compound  system  theory  remark  0 K thermochemical limit for the reaction [eV]
gas-phase dissociative ionization e⁻ + AlCpMe2 → AlMe2 + Cp⁺ + 2 e⁻  -  ωB97M-V//ωB97X-D3(BJ)  not checked against measurements  11.83
gas-phase dissociative electron attachment e⁻ + i-C3F7CN → CF3CFCN⁻ + CF3  parent molecule: heptafluoroisobutyronitrile  ωB97M-V//ωB97X-D3(BJ)  not checked against measurements  0.81
the gas-phase dissociative ionization e⁻ + Ir(Me-amd)(CO)2 → Ir(Me-amd)(CO) + CO⁺ + 2 e⁻  Me-amd: N,N'-dimethylacetamidinato  PBE0-D3(BJ)//ωB97X-D3(BJ)  not checked against measurements  16.98
gas-phase dissociative electron attachment e⁻ + Si(OH)3(OEt) → Si(OH)2(OEt)⁻ + OH  -  B2GP-PLYP-D3(BJ)//ωB97X-D3(BJ)  not checked against measurements  4.54
gas-phase ion-pair formation e⁻ + ZrMeF → ZrF⁺ + CH3⁻ + e⁻  -  r²SCAN-D4//ωB97X-D3(BJ)  not checked against measurements; a ground state's spin is unsure  9.75
gas-phase dissociative ionization e⁻ + Ta(NtBu)(NEt2)3 → Ta(NtBu)(NEt2)2 + NEt2⁺ (rearranged) + 2 e⁻  -  ωB97M-V//ωB97X-D3(BJ)  not checked against measurements  9.08
dissociative electron attachment to gas-phase NHF yielding H⁻ and NF  -  PBE0-D3(BJ)//ωB97X-D3(BJ)  not checked against measurements  2.50
gas-phase dissociative ionization e⁻ + TiCpF3 → TiCpF2 + F⁺ + 2 e⁻  -  B2GP-PLYP-D3(BJ)//ωB97X-D3(BJ)  not checked against measurements  22.74
Br⁻ formation via the gas-phase ion-pair process PtBr + e → Br⁻ + Pt⁺ + e  -  ωB97M-V//ωB97X-D3(BJ)  not checked against measurements  8.33
capture of a free electron by vapor-phase Si(SiH3)Cl with dissociation to SiCl⁻ + SiH3  -  PBE0-D3(BJ)//ωB97X-D3(BJ)  not checked against measurements  1.07
the gas-phase dissociative ionization e⁻ + TaCl5(C2H4) → TaCl4(C2H4)⁺ + Cl + 2 e⁻  -  r²SCAN-D4//ωB97X-D3(BJ)  not checked against measurements  10.59
gas-phase ion-pair formation e⁻ + AlCl2(NEt2) → AlCl(NEt2)⁺ + Cl⁻ + e⁻  -  r²SCAN-D4//ωB97X-D3(BJ)  not checked against measurements  7.93
gas-phase dissociative ionization e⁻ + GeH(vinyl) → GeH + C2H3⁺ + 2 e⁻  -  PBE0-D3(BJ)//ωB97X-D3(BJ)  not checked against measurements  11.80
gas-phase EI fragmentation AlH2(SH) + e⁻ → [AlH(SH)]⁺ + H + 2e⁻  -  ωB97M-V//ωB97X-D3(BJ)  not checked against measurements  10.63
dissociative electron ionisation of an isolated BOF2 molecule giving neutral BOF, F⁺ and 2 outgoing electrons  -  r²SCAN-D4//ωB97X-D3(BJ)  not checked against measurements  20.86
gas-phase ion-pair formation e⁻ + Ru(acac)(CO) → Ru(CO)⁺ + acac⁻ + e⁻  acac: acetylacetonato  ωB97M-V//ωB97X-D3(BJ)  not checked against measurements  8.50